Computed values

At the r²SCAN level, Ag substituting for In (14-fold site) in SrCaLa2In4 (space group R-3m) (1 in 16) shows a lattice constant a of 5.577 Å, a lattice constant c of 27.40 Å, a mean distance from the doped site to its 14 nearest neighbours of 3.634 Å and a change in volume per atom of -0.694 %.
According to MACE-MPA-0 (machine-learned potential), Mn3Pd7 (space group C2/m) (remark: not the ground state) has a shear modulus (Hill average) of 53.64 GPa, a Young's modulus (Hill average) of 142.5 GPa, a Poisson's ratio (Hill average) of 0.329, a longitudinal speed of sound in a polycrystal of 4.625 km/s, a transverse speed of sound in a polycrystal of 2.337 km/s and an elastic Debye temperature of 313.6 K.
At the r²SCAN level, Be3ZnTe4 (space group P-43m) shows an energy of formation of -0.48 eV/atom.
According to rVV10, an ultrathin sheet of ordered HfS$_{1.5}$Se$_{0.5}$ (space group Pm, #6) (thickness 1 layer) has a cleavage energy of 0.37 J/m2.
According to r²SCAN, the (10-10) surface plane of CoAl$_{5}$ (space group P-3m1, #164) (film thickness 7.3 Å) has a surface energy of 1.17 J/m2.
At the HSE06 level, the (100) surface plane of Na$_{5}$HCl$_{4}$ (space group I4/mmm, #139) (film thickness 7.8 Å) shows an electron affinity of 1.57 eV.
According to r²SCAN, the (110) surface plane of MnRh$_{2}$Ga (space group Fm-3m, #225) (film thickness 8.4 Å) has a density of states within about 0.2 eV of the Fermi level of 0.622 states/eV per atom, a spin polarisation near the Fermi level of 29.47 % and a largest spin moment on one atom of 4.220 μB.
According to GGA-PBEsol, the N$_{i}^{0}$ defect in Y$_{4}$CNO$_{2}$ (space group I4/mmm, #139) (vs. pure elements, 32 atoms/cell) has a defect formation energy of -0.05 eV.
According to r2SCAN+SOC, the Mg$_{Pt}$ defect in Pt (1/27 substitution) has a density of states within about 0.4 eV of the Fermi level of 1.213 states/eV per atom.
According to r²SCAN, a neutral Pd vacancy (11-fold site) in BaPd6Si4 (space group P-6m2) (33-atom cell) has a density of states within about 0.4 eV of the Fermi level of 0.391 states/eV per atom.
At the HSE06 level, the (010) surface plane of Ba$_{2}$Si (space group Pnma, #62) (film thickness 10.5 Å) shows an electron affinity of 1.83 eV.
According to B3PW91, the Hg$_{In}$ defect (site 1 of 2) in RbAcIn$_{2}$Br$_{6}$ (space group R3, #146) (1/6 substitution) has a computed widest gap near the Fermi level of 2.764 eV, a computed gap between filled and empty levels of 1.259 eV, a net spin moment of the cell of 1 μB and a largest spin moment on one atom of 0.402 μB.
According to AM05, Ni substituting for W in SrWO4 (space group C2/c) (1 in 4) (remark: doubtful: it includes the strain energy of another functional's geometry) has a substitution energy of 10.72 eV.
At the HSE06 level, the Ni$_{Au}$ defect in L12-ordered Au$_{3}$Cu (1/24 substitution) (remark: doubtful: it includes the strain energy of another functional's geometry) shows a substitution energy of 0.37 eV.
At the r²SCAN level, the V$_{Np}^{0}$ defect (site 1 of 2) in NpPt$_{3}$ (space group P6$_{3}$/mmc, #194) (32-atom host supercell) shows a density of states within about 0.4 eV of the Fermi level of 0.696 states/eV per atom, a spin polarisation near the Fermi level of 39.25 %, a net spin moment of the cell of 20.87 μB and a largest spin moment on one atom of 3.068 μB.
At the GGA-PBEsol level, PdPtNi4B2 (space group Amm2) shows a volume of 10.2 Å³/atom.